Computed values

Formula; Symmetry; Functional; Remark; E_form [eV atom⁻¹]
tetragonal BaLa2N2; No. 139; PET-MAD-S 1.6 (machine-learned potential); -; -1.06
monoclinic C13H10N4S5; No. 5; r2SCAN+D3(BJ); -; 0.10
monoclinic Pb2SbTe2Se; No. 6; optB88-vdW; -; -0.18
monoclinic CaTiF5; No. 15; vdW-DF2; doubtful: it includes the strain energy of another functional's geometry; -4.08
HfAuGa; P-62m; AM05; -; -0.49
trigonal TiCo2PtSi5; No. 156; DFT (r2SCAN); -; -0.53
tetragonal Zr4CuNi; No. 97; PET-OMat-S (machine-learned potential); -; -0.22
tetragonal Hf5Mn4Ru; No. 123; DFT-PBEsol; -; -0.28
monoclinic In5Te6; No. 12; DFT-PBEsol; -; -0.28
orthorhombic TaTi3C2Al2; No. 25; DFT-PBEsol; -; -0.18
orthorhombic Cu4Hg2SnGeS8; No. 38; DFT-PBEsol; -; -0.33
hexagonal CdSiN2; No. 187; DFT (LDA); -; 0.58